DFT results

| compound | space group | method | result |
|---|---|---|---|
| Ca3N4 | C2/m, monoclinic | r2SCAN | real dielectric function ε_1(633 nm) -2.6; imaginary part of the dielectric function at 633 nm 2.1 |
| BaAuSnGe2 | I4mm | r2SCAN | DOS(E_F) (with SOC) 0.25 per eV per atom |
| YZrCu | P4/nmm, tetragonal | r2SCAN | spectral width of the hyperbolic regime 0.00 eV; average interband dielectric loss factor ε″ over the 800–2500 nm band 33 |
| Sc2Mg3In | Fmmm | r2SCAN | magnetic moment per atom 0.14 μB per atom |
| barium cuprate (BaCuO2) | P3121, trigonal | r2SCAN | magnetic moment per atom 0.25 μB per atom |
| AgGaAl6 | P4/mmm, tetragonal | r2SCAN | ε_2 at 3 eV excluding the intraband (Drude) term 5.4; ε_2 at 5 eV excluding the intraband (Drude) term 1.8 |
| ordered Sr0.5Ca1.5Au | C2/m, monoclinic | r2SCAN | DOS(E_F) (with SOC) 0.66 per eV per atom |
| MnV3(PO4)6 | P1, triclinic | r2SCAN+U | atomic volume 12.3 Å³ per atom |